* bare Si0.5Ge0.5(100) slab with surface dimers buckled in a p(2 × 2) pattern, Si atom (in Cl5Si2; bonded to 3 Cl and Si) of reacted Si2Cl6 (split into Cl5Si2 (on Ge) and Cl (on Si)), adsorbate coverage of 0.82 per nm²: r2SCAN ΔSCF on r2SCAN+rVV10 geometries (remark: not checked against measurements; one random arrangement of the alloy; other products may be lower) ΔBE(Si 2p3/2) vs. Si bonded to 3 Cl and Si in Si2Cl6(g) -1.38 eV, initial-state Si 2p3/2 binding energy shift with respect to Si bound to 3 Cl and another Si in gaseous Si2Cl6 0.27 eV, final-state contribution to the Si 2p3/2 core-level shift relative to Si bonded to 3 Cl and Si in gas-phase Si2Cl6 -1.65 eV
* adsorbate-free Pt(111), Si atom (in Cl3Si; bonded to 3 Cl, and to Pt of the surface) of the adsorbed product of the step SiCl4 → SiCl3* + Cl*, adsorbate coverage of 0.94 per nm²: PBEsol ΔSCF on r2SCAN+rVV10 geometries (remark: not checked against measurements; the program warned about the relaxation's electronic state; the product may have lower forms) Si 2p3/2 BE shift from Si with 4 bonded Cl neighbors in SiCl4 vapor (WF of the adsorbate-free surface added) -2.82 eV
* amorphous Ta2O5 with 4.7 OH per nm², Si atom (in Cl3Si; bonded to 3 Cl, and to O of the surface) of reacted SiCl4 (split into Cl3Si (on O) and Cl (with no bond to the surface)), coverage 0.79 per nm²: r2SCAN ΔSCF on r2SCAN+rVV10 geometries (remark: not checked against measurements; one small patch, and a learned potential made the glass; the surface is metastable, as it has a lower form; other products may be lower) Si 2p3/2 binding energy shift relative to Si bonded to 4 Cl in gas-phase SiCl4 -2.64 eV, ΔBE_initial(Si 2p3/2) vs. Si bonded to 4 Cl in SiCl4(g) -1.67 eV, final-state contribution to the Si 2p3/2 core-level shift relative to Si bonded to 4 Cl in gas-phase SiCl4 -0.97 eV
* adsorbate-free Rh(111), Si atom (in SiH; bonded to H, and to 3 Rh of the surface) of the adsorbed product of the step SiH2Cl* → SiH2* + Cl* (earlier: SiH2Cl2 dissociates at its bond to Cl), adsorbate coverage of 1.01 per nm²: r2SCAN ΔSCF on r2SCAN+rVV10 geometries (remark: not checked against measurements; the product may have lower forms) work-function-corrected Si 2p3/2 BE shift (adsorbate-free surface Φ added) relative to Si coordinated by 2 H and 2 Cl in gas-phase SiH2Cl2 -4.68 eV, ΔEB(Si 2p3/2), initial-state part (vs. Si bound to 2 H and 2 Cl in gas-phase SiH2Cl2, adsorbate-free surface WF added) -0.92 eV, final-state (screening) part of the Si 2p3/2 shift (relative to Si bonded to 2 H and 2 Cl in gaseous SiH2Cl2, after adding the adsorbate-free surface's work function) -3.76 eV
* bare m-ZrO2(-111) surface, Si atom (bonded to O and 3 C) of intact adsorbed SiMe3(OMe), adsorbate coverage of 0.75 per nm²: PBEsol ΔSCF on r2SCAN+rVV10 geometries (remark: not checked against measurements; at best metastable, as a reacted form is lower) core-level Si 2p3/2 binding-energy shift (relative to Si bonded to O and 3 C in gaseous SiMe3(OMe)) 0.30 eV
* pristine In0.5Ga0.5As(110), Si atom (bonded to N and 3 C) of intact adsorbed SiMe3(NMe2), adsorbate coverage of 0.69 per nm²: r2SCAN ΔSCF on r2SCAN+rVV10 geometries (remark: not checked against measurements; the alloy is an ordered stand-in) binding-energy shift ΔEB of the Si 2p3/2 level from that of Si bound to N and 3 C in gaseous (CH3)3SiN(CH3)2 0.21 eV, Si 2p3/2 initial-state CLS relative to the Si bonded to N and 3 C in the free SiMe3(NMe2) molecule 1.48 eV, CLS_FS of Si 2p3/2 with respect to Si bonded to N and 3 C in gaseous SiMe3(NMe2) -1.27 eV
* bare Ge(100) slab with p(2×2) dimer buckling, Si atom (in Cl3Si; bonded to 3 Cl, and to Ge of the surface; one of 2 alike) of the adsorbed product of the step Si2Cl6 → SiCl3* + SiCl3* (SiCl3 = trichlorosilyl), adsorbate coverage of 0.78 per nm²: r2SCAN ΔSCF on r2SCAN+rVV10 geometries (remark: not checked against measurements; the product may have lower forms) ΔBE(Si 2p3/2) vs. Si bonded to 3 Cl and Si in Si2Cl6(g) -2.23 eV, initial-state Si 2p3/2 binding energy shift with respect to Si bound to 3 Cl and another Si in gaseous Si2Cl6 -0.38 eV, final-state contribution to the Si 2p3/2 core-level shift relative to Si bonded to 3 Cl and Si in gas-phase Si2Cl6 -1.85 eV
* dried amorphous SiO2, with strained, exposed Si and 1.4 free OH per nm², Si atom (in C2H8NSi; bonded to 2 H and N, and to O of the surface) of reacted SiH3(NMe2) (split into C2H8NSi (on O) and H (on Si)), coverage 0.69 per nm²: r2SCAN ΔSCF on r2SCAN+rVV10 geometries (remark: not checked against measurements; one small patch, and a learned potential made the glass; the surface is metastable, as it has a lower form; other products may be lower) core-level Si 2p3/2 binding-energy shift (relative to Si bonded to 3 H and N in gaseous SiH3(NMe2)) 0.59 eV, initial-state part of the Si 2p3/2 shift (relative to Si bonded to 3 H and N in gaseous SiH3(NMe2)) 1.37 eV, final-state (screening) part of the Si 2p3/2 shift (relative to Si bonded to 3 H and N in gaseous SiH3(NMe2)) -0.78 eV
* Ru(0001) slab with an ordered (2×2) overlayer of O adatoms in threefold hcp positions (¼ monolayer), Si atom (in C4H11NSi; bonded to H and N, and to O and Ru of the surface) of reacted SiH3(NEt2) (split into C4H11NSi (on O and Ru) and 2 × H (on Ru)), adsorbate coverage of 0.99 per nm²: RPBE ΔSCF on r2SCAN+rVV10 geometries (remark: not checked against measurements; other products may be lower) core-level Si 2p3/2 binding-energy shift (relative to Si bonded to 3 H and N in gaseous SiH3(NEt2), after adding the adsorbate-free surface's work function) -1.28 eV
* (111)-oriented bixbyite In2O3 with a bare surface, Si atom (in H2ISi; bonded to 2 H and I, and to O of the surface) of reacted SiH2I2 (split into H2ISi (on O) and I (on In)), adsorbate coverage of 0.56 per nm²: r2SCAN ΔSCF on r2SCAN+rVV10 geometries (remark: not checked against measurements; other products may be lower) Si 2p3/2 core-level shift relative to Si bonded to 2 H and 2 I in gas-phase SiH2I2 -0.59 eV, initial-state Si 2p3/2 binding-energy shift vs. Si bound to 2 H and 2 I in SiH2I2(g) 0.18 eV, core-hole screening contribution to the Si 2p3/2 BE shift (referenced to Si with 2 H and 2 I bonded neighbors in SiH2I2 vapor) -0.77 eV
* hydroxylated α-Al2O3(0001), with 5.1 terminal OH and 5.1 bridging OH per nm², Si atom (in ClH2Si; bonded to 2 H and Cl, and to O of the surface) of reacted SiH2Cl2 (split into ClH3OSi (with OH from the slab, with no bond to the surface) and Cl (on Al)), coverage 0.73 per nm²: r2SCAN ΔSCF on r2SCAN+rVV10 geometries (remark: not checked against measurements; other products may be lower) Si 2p3/2 core-level shift relative to Si bonded to 2 H and 2 Cl in gas-phase SiH2Cl2 -1.40 eV, initial-state Si 2p3/2 binding-energy shift vs. Si bound to 2 H and 2 Cl in SiH2Cl2(g) -0.65 eV, core-hole screening contribution to the Si 2p3/2 BE shift (referenced to Si with 2 H and 2 Cl bonded neighbors in SiH2Cl2 vapor) -0.75 eV
* bare monoclinic HfO2(001), Si atom (in Cl3Si; bonded to 3 Cl, and to O of the surface) of reacted SiCl4 (split into Cl3Si (on Hf and O) and Cl (on Hf)), coverage 0.95 per nm²: PBEsol ΔSCF on r2SCAN+rVV10 geometries (remark: not checked against measurements; the surface is metastable, as it has a lower form; includes a rearrangement of the slab; other products may be lower) Si 2p3/2 binding energy shift relative to Si bonded to 4 Cl in gas-phase SiCl4 -1.08 eV